compound  case  functional  remark  result
amorphous In-Ga-Zn oxide (In:Ga:Zn = 1:1:2)  Zn atom (bonded to 4 O; 3.72 Å from the defect) at interstitial H (charge +1; as a hydroxyl; nearest metals Ga at 2.4 Å, Zn at 2.5 Å, Ga at 2.7 Å, Zn at 2.8 Å and In at 2.9 Å)  r²SCAN  such values missed their lab check; a learned potential made the glass  ⁶⁷Zn C_Q 22.0 MHz; electric field gradient asymmetry parameter 0.70
amorphous In-Ga-Zn-O (In:Ga:Zn = 3:2:1)  Zn atom (bonded to 4 O; 2.29 Å from the defect) at interstitial H (charge -1; as H on metal; nearest metals In at 1.9 Å, In at 1.9 Å, Zn at 2.3 Å, In at 2.7 Å and Ga at 3.3 Å)  r²SCAN  such values missed their lab check; a learned potential made the glass; usually not the lowest form at this charge; the sign means little, as η is near 1  ⁶⁷Zn C_Q -25.1 MHz; electric field gradient asymmetry parameter 0.97
non-crystalline In-Zn oxide of metal composition In:Zn = 1:5  Zn atom (bonded to 4 O; 3.51 Å from the defect) at an O vacancy holding one H (charge -1; as H on metal; the missing O was bonded to 1 In and 3 Zn; nearest metals Zn at 1.9 Å, Zn at 2.0 Å, Zn at 2.1 Å, In at 2.6 Å and Zn at 3.1 Å)  r²SCAN  such values missed their lab check; a learned potential made the glass; metals trap two of the electrons, and in HSE06 such forms are almost never as stable as charge +1  ⁶⁷Zn C_Q 19.0 MHz; electric field gradient asymmetry parameter 0.58
amorphous In-Ga-Zn-O (In:Ga:Zn = 1:3:6)  Zn atom (bonded to 4 O at 1.93 to 2.02 Å) (the lower in coupling of 2 such), sample 5, generated by quenching, no defect introduced  LAK on r²SCAN geometries  such values missed their lab check; a learned potential made the glass; the sign means little, as η is near 1  ⁶⁷Zn C_Q -10.1 MHz
amorphous In-Ga-Zn-O (In:Ga:Zn = 2:1:3)  Zn atom (bonded to 4 O at 1.97 to 2.00 Å), sample 4, generated by quenching, no defect introduced  r²SCAN with semicore states  such values missed their lab check; a learned potential made the glass  ⁶⁷Zn C_Q -10.2 MHz
a-InGaZnO4  Zn atom (bonded to 4 O; 2.52 Å from the defect) at interstitial H (charge +1; as a hydroxyl; nearest metals In at 2.5 Å, Zn at 2.5 Å, Zn at 2.5 Å, Ga at 2.8 Å and Zn at 3.1 Å)  LAK on r²SCAN geometries  such values missed their lab check; a learned potential made the glass  ⁶⁷Zn C_Q 14.0 MHz
amorphous In-Ga-Zn-O (In:Ga:Zn = 1:1:4)  Zn atom (bonded to 4 O at 1.92 to 2.08 Å), sample 5, generated by quenching, no defect introduced  r²SCAN with semicore states  such values missed their lab check; a learned potential made the glass  ⁶⁷Zn C_Q 27.9 MHz
amorphous In-Ga-Zn-O (In:Ga:Zn = 10:1:1)  Zn atom (bonded to 4 O; 3.60 Å from the defect) at an O vacancy holding one H (charge -1; as H on metal; the missing O was bonded to 4 In; nearest metals In at 2.0 Å, In at 2.5 Å, In at 2.5 Å, Ga at 2.7 Å and In at 3.2 Å)  r²SCAN  such values missed their lab check; a learned potential made the glass; it may ionize in a larger cell; metals trap two of the electrons, and in HSE06 such forms are almost never as stable as charge +1; includes a lasting rearrangement of the glass  ⁶⁷Zn C_Q -15.8 MHz; electric field gradient asymmetry parameter 0.09
non-crystalline In-Zn oxide of metal composition In:Zn = 2:1  Zn atom (bonded to 4 O at 1.91 to 2.06 Å) (the lower in coupling of 2 such), sample 5, generated by quenching, no defect introduced  LAK on r²SCAN geometries  such values missed their lab check; a learned potential made the glass  ⁶⁷Zn C_Q -22.6 MHz
non-crystalline Ga-Zn oxide of metal composition Ga:Zn = 1:5  Zn atom (with a share of the trapped electrons; neighbours O at 1.92, 2.06 and 2.15 Å; nearest metal Zn at 2.45 Å; 2.76 Å from the defect) at interstitial H (charge -1; as a hydroxyl; nearest metals Zn at 2.5 Å, Zn at 2.6 Å, Zn at 2.7 Å, Zn at 2.8 Å and Zn at 2.9 Å)  LAK on r²SCAN geometries  such values missed their lab check; a learned potential made the glass; metals trap two of the electrons, and in HSE06 such forms are almost never as stable as charge +1; includes a lasting rearrangement of the glass  ⁶⁷Zn C_Q -27.3 MHz; electric field gradient asymmetry parameter 0.53
amorphous Ga-Zn oxide (Ga:Zn = 1:2)  Zn atom (bonded to 5 O; to 4 O without the defect; 2.45 Å from the defect) at interstitial H (charge -1; as a hydroxyl; nearest metals Zn at 2.4 Å, Zn at 2.4 Å, Zn at 2.7 Å, Zn at 2.9 Å and Ga at 3.3 Å)  r²SCAN  such values missed their lab check; a learned potential made the glass; metals trap two of the electrons, and in HSE06 such forms are almost never as stable as charge +1; includes a lasting rearrangement of the glass; the sign means little, as η is near 1  ⁶⁷Zn C_Q -17.3 MHz; electric field gradient asymmetry parameter 0.96
non-crystalline In-Zn oxide of metal composition In:Zn = 1:2  Zn atom (bonded to 4 O; to 5 O without the defect; 2.17 Å from the defect) at an O vacancy (charge 0; the missing O was bonded to 1 In and 3 Zn; nearest metals Zn at 1.6 Å, In at 1.6 Å, Zn at 2.2 Å, Zn at 2.8 Å and In at 3.3 Å)  HSE06 on r²SCAN geometries  such values missed their lab check; a learned potential made the glass; it may ionize in a larger cell  ⁶⁷Zn C_Q -12.7 MHz
amorphous In-Zn oxide (In:Zn = 1:1)  Zn atom (bonded to 4 O at 1.92 to 2.10 Å), defect-free, quenched sample 5  r²SCAN with semicore states  such values missed their lab check; a learned potential made the glass  ⁶⁷Zn C_Q 18.9 MHz
non-crystalline Ga-Zn oxide of metal composition Ga:Zn = 1:1  Zn atom (bonded to 4 O; to 5 O without the defect; 2.26 Å from the defect) at an O vacancy (charge 0; the missing O was bonded to 2 Ga and 1 Zn; nearest metals Ga at 1.5 Å, Ga at 1.6 Å, Zn at 2.3 Å, Zn at 3.3 Å and Ga at 3.6 Å)  HSE06 on r²SCAN geometries  such values missed their lab check; a learned potential made the glass  ⁶⁷Zn C_Q 22.3 MHz
amorphous In-Ga-Zn-O (In:Ga:Zn = 1:2:1)  Zn atom (bonded to 4 O at 1.91 to 2.10 Å), sample 6, generated by quenching, no defect introduced  LAK on r²SCAN geometries  such values missed their lab check; a learned potential made the glass  ⁶⁷Zn C_Q 24.0 MHz
amorphous In-Ga-Zn-O (In:Ga:Zn = 2:3:1)  Zn atom (neighbours O at 1.94, 1.95, 2.05 and 2.39 Å; H at 1.67 Å; nearest metal Zn at 2.93 Å; 1.67 Å from the defect) at interstitial H (charge -1; as H on metal; nearest metals Zn at 1.7 Å, Ga at 2.0 Å, In at 2.2 Å, In at 2.3 Å and Zn at 2.9 Å)  LAK on r²SCAN geometries  such values missed their lab check; a learned potential made the glass; usually not the lowest form at this charge; the sign means little, as η is near 1  ⁶⁷Zn C_Q 15.0 MHz; electric field gradient asymmetry parameter 0.94